DFT results

Ba2Zn3As2O2 (I4/mmm) was studied in DFT-r2SCAN, where its electron effective mass m* equals 0.23 mₑ.